Task: estimate the r2SCAN+rVV10 result for hexagonal TaMnSi (P-62m, hexagonal).
Answer: net magnetic moment 0.70 μB/atom

Task: estimate the rev-vdW-DF2 result for hexagonal MoVS4 (P-6m2, hexagonal) (in the unit cell of MoVSe4).
Answer: net magnetic moment 0.14 μB/atom